First-principles data

formula & space group & case & method & E$_{vac}$ − E$_{VBM}$ [eV] \\
\hline
HfZr2TiS8 & - & sheet & DFT (PBEsol) & 6.18 \\
Ga$_{3}$Al$_{2}$P$_{4}$Sb(11-20) & R3m, No. 160 & 7.9 Å slab & DFT (r2SCAN) & 5.33 \\
ordered Cd$_{0.2}$Zn$_{0.8}$Te(010) & Cm, No. 8 & 4.3 Å slab & hybrid DFT (HSE06) & 5.91 \\
SrMg$_{2}$O$_{3}$ (strontium magnesium oxide) & Immm, No. 71 & (010) surface plane, 4.1 Å slab & r²SCAN+D3(BJ)-ATM & 5.10 \\
nickel dioxide & P6$_{3}$mc, No. 186 & ultrathin sheet, 1-layer-thick film & DFT (LDA) & 8.35 \\
RbAuS$_{2}$ (rubidium gold sulfide) & Cmcm, No. 63 & (100) surface plane, 11.4 Å slab & DFT (r2SCAN) & 4.37 \\
CaOCl & - & ultrathin sheet & DFT (LDA) & 7.78 \\
ordered ZnS$_{0.2}$Te$_{0.8}$(100) & Imm2, No. 44 & 8.4 Å slab & DFT (PBEsol) & 5.35 \\